Calculated properties

Calculations on Mg8Ti3NbCO7N4 in P3m1 with DFT (r2SCAN) yield an average volume per atom of 9.6 Å^3/atom.